PBE0-D3(BJ) run on gaseous SnI4 finished: Sn-I bond distance, center to ligand = 2.666 Å, central Sn atomic charge from intrinsic atomic orbitals = 0.63 e, central-atom Sn charge from Bader charge analysis = 1.32 e
PBE0-D3(BJ) run on gaseous SnI3 finished: Sn-I bond distance, center to ligand = 2.709 Å, central Sn atomic charge from intrinsic atomic orbitals = 0.50 e, central-atom Sn charge from Bader charge analysis = 1.05 e
ωB97X-D3(BJ) run on reaction of SnCl4 with HI to form SnCl3I and HCl in the gas phase finished: Sn-I bond length in the first product (bond formed by the reaction) = 2.59 Å, Mayer bond order of the new Sn-I bond in the first product = 1.11, Hirshfeld atomic charge of tin in product 1 = 0.49 e, distance between the newly bonded H and Cl atoms in the second product = 1.28 Å, second-product Mayer bond order for the newly created H–Cl bond = 0.99